Computed values

Crystal	Space group	Case	Theory	Lowest q = 0 optical phonon frequency ν_opt (minus sign if imaginary) [cm-1]
Cu5Nb	F-43m, no. 216	at 6 GPa	HSE06	80.13